Calculated properties

transition-state theory on optB88-vdW//r²SCAN+rVV10 (no better than guessing on published processes) gives the initial uptake of WCl5 with no inhibitor on bare W(110) versus amorphous Si3N4 with 4.3 NH2 and 4.3 NH per nm² (precursor at 10 Pa) (remark: r2SCAN+rVV10 missed its lab check on sticking probabilities; first steps on ideal surfaces, not a film's selectivity; one patch of a glass that a learned potential made; the slab has a lower form; this approach missed its lab check on selectivity; uptake on W(110) may be too high) a log10(R_W(110)/R_Si3N4) for uptake at 250 °C of 0.0, a log10(R_W(110)/R_Si3N4) for uptake at 400 °C of 0.0 and a log10(R_W(110)/R_Si3N4) for uptake at 550 °C of 0.0.